Computed values

3R-LaCuO2 by r²SCAN+U -> D_calc 5.36 g/cm³, energy above the convex hull of competing phases 4 meV per atom
W5Al3 (space group P4/mmm) by DFT-r2SCAN -> D_calc 13.48 g/cm³, energy above the convex hull of competing phases 183 meV per atom, cohesive energy Ec 6.26 eV atom⁻¹, electronic DOS g(EF) 0.78 per eV per atom
cadmium gallate (space group R3m, #160) by DFT-PBEsol -> volume 11.5 Å^3/atom
MoON (space group P-6m2, #187) by DFT-r2SCAN -> compression modulus 253 GPa